Calculated properties

InHg₂AgSe₂S₂ (Cm, No. 8) by HSE06 (remark: doubtful: it includes the strain energy of another functional's geometry) -> energy of mixing from AgHg2InS4 and AgHg2InSe4 in the Cm structure 12.09 meV/atom